Ba₄Bi₃SbO₁₂ (C2/m, No. 12) was studied in HSE06 + spin-orbit coupling, where its undoped Seebeck coefficient along the best-conducting direction at 600 K equals -57 uV/K, its undoped Seebeck coefficient along the best-conducting direction at 900 K equals 27 uV/K, its undoped Seebeck coefficient along the second-best conducting direction at 600 K equals 116 uV/K and its Seebeck coefficient S of the undoped material at 600 K along the principal axis of lowest conductivity equals -544 uV/K. Within r2SCAN + spin-orbit coupling, BaCaMgSb₂ (Cmc2₁, No. 36) (remark: The undoped crystal's own electrons and holes change the coefficient by 10 μV/K or more up to 10¹⁸ per cm³ at 600 K and up to 10¹⁹ at 900 K, and the second set's often at heavier doping and lower temperature too. Those values hang on the gap, and on giving electrons and holes the same relaxation time. r2SCAN usually makes a gap too narrow. HSE06 gives these bands a gap of 0.63 eV) is found to have an undoped b-axis Seebeck coefficient at 900 K of -4 uV/K. C₉H₉Br₂CuN₂ (C2/m, No. 12) was studied in HSE06 + spin-orbit coupling (remark: The electrons are so heavy that they may hop rather than move in bands, which the calculation assumes), where its undoped Seebeck coefficient along the second-best conducting direction at 600 K equals -348 uV/K, its undoped Seebeck coefficient along the second-best conducting direction at 900 K equals -198 uV/K, its Seebeck coefficient S of the undoped material at 600 K along the principal axis of lowest conductivity equals -429 uV/K and its Seebeck coefficient S of the undoped material at 900 K along the principal axis of lowest conductivity equals -319 uV/K. Within r2SCAN + spin-orbit coupling, MgPdTeO6 (P-31c) is found to have an intrinsic a-axis thermopower at 900 K of -10 uV/K and an undoped c-axis Seebeck coefficient at 900 K of 877 uV/K. Within r2SCAN + spin-orbit coupling, Ba₂ZrTaS₆ (P2₁/c, No. 14) (remark: The undoped crystal's own electrons and holes change the coefficient by 10 μV/K or more up to 10²¹ per cm³ at 300 K, up to 10²¹ at 600 K and up to 10²¹ at 900 K, and the second set's often at heavier doping and lower temperature too. Those values, of which some even have their sign reversed, hang on the overlap, and on giving electrons and holes the same relaxation time. r2SCAN can close a real gap. HSE06 gives these bands no gap) is found to have a Seebeck coefficient S of the undoped material at 300 K along the principal axis of lowest conductivity of -9 uV/K and a Seebeck coefficient S of the undoped material at 600 K along the principal axis of lowest conductivity of -19 uV/K. SrSn₄Te₅ (Immm, No. 71) was studied in r2SCAN + spin-orbit coupling (remark: The undoped crystal's own electrons and holes change the coefficient by 10 μV/K or more up to 10¹⁸ per cm³ at 600 K and up to 10¹⁹ at 900 K, and the second set's often at heavier doping and lower temperature too. Those values hang on the gap, and on giving electrons and holes the same relaxation time. r2SCAN usually makes a gap too narrow. HSE06 gives these bands a gap of 0.48 eV), where its Seebeck coefficient at zero doping and T = 600 K equals 36 uV/K and its Seebeck coefficient at zero doping and T = 900 K equals -1 uV/K. BiAsSe₃ (P2₁/m, No. 11) was studied in HSE06 + spin-orbit coupling, where its undoped Seebeck coefficient along the best-conducting direction at 300 K equals -608 uV/K and its Seebeck coefficient S of the undoped material at 300 K along the principal axis of lowest conductivity equals -302 uV/K. Within HSE06 + spin-orbit coupling, Bi₄GeTe₆S (P3̄m1, No. 164) is found to have a Seebeck coefficient at zero doping and T = 300 K of -44 uV/K and a Seebeck coefficient at zero doping and T = 900 K of -39 uV/K. Within HSE06 + spin-orbit coupling, LiSrBi (Pnma, No. 62) is found to have a Seebeck coefficient at zero doping and T = 300 K of 280 uV/K, a Seebeck coefficient at zero doping and T = 600 K of 95 uV/K and a Seebeck coefficient at zero doping and T = 900 K of 49 uV/K. Within HSE06 + spin-orbit coupling, α-tin monosulfide is found to have an intrinsic a-axis thermopower at 300 K of -106 uV/K and an undoped b-axis Seebeck coefficient at 300 K of 369 uV/K. Within HSE06 + spin-orbit coupling, CaPtGe2 (Immm) is found to have an intrinsic a-axis thermopower at 900 K of -1 uV/K. Within r2SCAN + spin-orbit coupling, GaRhS3 (Pnma) is found to have an undoped b-axis Seebeck coefficient at 900 K of 27 uV/K. Within HSE06 + spin-orbit coupling, GeAsSe (C2/m, No. 12) is found to have an undoped Seebeck coefficient along the best-conducting direction at 600 K of 188 uV/K, an undoped Seebeck coefficient along the best-conducting direction at 900 K of 86 uV/K, an undoped Seebeck coefficient along the second-best conducting direction at 600 K of -782 uV/K, an undoped Seebeck coefficient along the second-best conducting direction at 900 K of -568 uV/K, a Seebeck coefficient S of the undoped material at 600 K along the principal axis of lowest conductivity of -504 uV/K and a Seebeck coefficient S of the undoped material at 900 K along the principal axis of lowest conductivity of -335 uV/K. TaPtTe5 (Cmcm) was studied in r2SCAN + spin-orbit coupling (remark: The undoped crystal's own electrons and holes change the coefficient by 10 μV/K or more up to 10²¹ per cm³ at 300 K, up to 10²¹ at 600 K and up to 10²¹ at 900 K, and the second set's often at heavier doping and lower temperature too. Those values hang on the overlap, and on giving electrons and holes the same relaxation time. r2SCAN can close a real gap), where its Seebeck coefficient at zero doping and T = 300 K equals 3 uV/K, its Seebeck coefficient at zero doping and T = 600 K equals 6 uV/K and its Seebeck coefficient at zero doping and T = 900 K equals 7 uV/K. Within HSE06 + spin-orbit coupling, CaSn₄Se₅ (Immm, No. 71) is found to have an undoped c-axis Seebeck coefficient at 600 K of 11 uV/K. Within HSE06 + spin-orbit coupling, CdIn₄P₄Se (R3m, No. 160) is found to have an intrinsic a-axis thermopower at 600 K of -719 uV/K and an undoped c-axis Seebeck coefficient at 600 K of -1022 uV/K. Within HSE06 + spin-orbit coupling, Zr₂FePdBi₂ (I4̄2d, No. 122) is found to have a Seebeck coefficient at zero doping and T = 600 K of -204 uV/K and a Seebeck coefficient at zero doping and T = 900 K of -134 uV/K. Within r2SCAN + spin-orbit coupling, Co₂PdNb₄Se₁₂ (C2/m, No. 12) (remark: The undoped crystal's own electrons and holes change the coefficient by 10 μV/K or more up to 10²⁰ per cm³ at 300 K, up to 10²¹ at 600 K and up to 10²¹ at 900 K, and the second set's often at heavier doping and lower temperature too. Those values, of which some even have their sign reversed, hang on the overlap, and on giving electrons and holes the same relaxation time. r2SCAN can close a real gap) is found to have a Seebeck coefficient at zero doping and T = 300 K of -27 uV/K, a Seebeck coefficient at zero doping and T = 600 K of -18 uV/K and a Seebeck coefficient at zero doping and T = 900 K of -9 uV/K. Within r2SCAN + spin-orbit coupling, La₃CuGeS₇ (P6₃, No. 173) is found to have a Seebeck coefficient at zero doping and T = 900 K of -868 uV/K. Within r2SCAN + spin-orbit coupling, AgAl₅Te₈ (P4̄2m, No. 111) (remark: The undoped crystal's own electrons and holes change the coefficient by 10 μV/K or more up to 10¹⁸ per cm³ at 900 K, and the second set's often at heavier doping and lower temperature too. Those values hang on the gap, and on giving electrons and holes the same relaxation time. r2SCAN usually makes a gap too narrow. HSE06 gives these bands a gap of 1.63 eV) is found to have a Seebeck coefficient at zero doping and T = 600 K of -269 uV/K. Ru₄Al₃B₂ (P4/mmm, No. 123) was studied in r2SCAN + spin-orbit coupling (remark: The undoped crystal's own electrons and holes change the coefficient by 10 μV/K or more up to 10²¹ per cm³ at 300 K, up to 10²¹ at 600 K and up to 10²¹ at 900 K, and the second set's often at heavier doping and lower temperature too. Those values hang on the overlap, and on giving electrons and holes the same relaxation time. r2SCAN can close a real gap. HSE06 gives these bands no gap), where its Seebeck coefficient at zero doping and T = 300 K equals 1 uV/K, its Seebeck coefficient at zero doping and T = 600 K equals 4 uV/K and its Seebeck coefficient at zero doping and T = 900 K equals 8 uV/K. Within r2SCAN + spin-orbit coupling, Ba₃Sc₂S₆ (I4/mmm, No. 139) is found to have an intrinsic a-axis thermopower at 600 K of 231 uV/K and an undoped c-axis Seebeck coefficient at 600 K of -1380 uV/K. Within HSE06 + spin-orbit coupling, SiAs₄Te₇ (P3̄m1, No. 164) is found to have an intrinsic a-axis thermopower at 300 K of -87 uV/K, an intrinsic a-axis thermopower at 600 K of -86 uV/K, an intrinsic a-axis thermopower at 900 K of -87 uV/K and an undoped c-axis Seebeck coefficient at 300 K of 428 uV/K. Within HSE06 + spin-orbit coupling, EuGe2-type barium disilicide is found to have an intrinsic a-axis thermopower at 300 K of -3 uV/K, an intrinsic a-axis thermopower at 600 K of -8 uV/K, an intrinsic a-axis thermopower at 900 K of -12 uV/K, an undoped c-axis Seebeck coefficient at 300 K of 5 uV/K, an undoped c-axis Seebeck coefficient at 600 K of 7 uV/K and an undoped c-axis Seebeck coefficient at 900 K of 9 uV/K. Within HSE06 + spin-orbit coupling, BaLaAuTe₂Se (Cmcm, No. 63) is found to have an intrinsic a-axis thermopower at 600 K of 35 uV/K. Within HSE06 + spin-orbit coupling, Cu₂MgSn₃S₈ (R3̄m, No. 166) is found to have an intrinsic a-axis thermopower at 900 K of -335 uV/K and an undoped c-axis Seebeck coefficient at 900 K of -512 uV/K. Ba₂MgAs₂ (Cmc2₁, No. 36) was studied in HSE06 + spin-orbit coupling, where its Seebeck coefficient at zero doping and T = 600 K equals -380 uV/K. Within HSE06 + spin-orbit coupling, Cu₂SnO₃ (Imm2, No. 44) is found to have an intrinsic a-axis thermopower at 300 K of 4 uV/K, an intrinsic a-axis thermopower at 600 K of 9 uV/K, an intrinsic a-axis thermopower at 900 K of 7 uV/K, an undoped b-axis Seebeck coefficient at 300 K of -48 uV/K, an undoped b-axis Seebeck coefficient at 600 K of -60 uV/K and an undoped b-axis Seebeck coefficient at 900 K of -72 uV/K. Within HSE06 + spin-orbit coupling, Cd₄ZnTe₅ (R3m, No. 160) is found to have a Seebeck coefficient at zero doping and T = 600 K of -731 uV/K. indium(III) sulfide (In₂S₃) (Cmc2₁, No. 36) was studied in r2SCAN + spin-orbit coupling, where its intrinsic a-axis thermopower at 900 K equals -703 uV/K, its undoped b-axis Seebeck coefficient at 900 K equals -346 uV/K and its undoped c-axis Seebeck coefficient at 900 K equals -824 uV/K. TiFeCoAl (F-43m) was studied in HSE06 + spin-orbit coupling, where its Seebeck coefficient at zero doping and T = 900 K equals 208 uV/K. Within r2SCAN + spin-orbit coupling, Ba₃Ca₂Si₂N₆ (C2/c, No. 15) is found to have an undoped Seebeck coefficient along the best-conducting direction at 900 K of -674 uV/K, an undoped Seebeck coefficient along the second-best conducting direction at 900 K of -777 uV/K and a Seebeck coefficient S of the undoped material at 900 K along the principal axis of lowest conductivity of -900 uV/K.